loss of one H atom from adsorbed CH3CH2CHC to the Ru(0001) surface, leaving CH3CHCHC* and H* / harmonic transition-state theory on r2SCAN+rVV10//rev-vdW-DF2 (remark: the same calculation in rev-vdW-DF2 missed its lab check on barriers) / log10(k1/s⁻¹), forward step, T = 200 °C: 6.5 / log10(k1/s⁻¹), forward step, T = 300 °C: 7.7 / log10(k1/s⁻¹), forward step, T = 400 °C: 8.5 / log₁₀(k_−1/s⁻¹), reverse step, per site with θ = 1 for each reacting adsorbate, T = 300 °C: 4.1
the reaction cyclo[C(CH2CH3)(O)CCHCHCHCH]* + O* → cyclo[C(CH2CH3)(O)CCCHCHCH]* + OH* on Mo(321) / harmonic transition-state theory on RPBE//rev-vdW-DF2 / lg(kf/s⁻¹) at 200 °C, site-normalised, unit coverages: 1.4 / lg(kf/s⁻¹) at 300 °C, site-normalised, unit coverages: 3.6 / lg(kf/s⁻¹) at 400 °C, site-normalised, unit coverages: 5.1 / log₁₀(k_−1/s⁻¹), reverse step, per site with θ = 1 for each reacting adsorbate, T = 300 °C: 1.5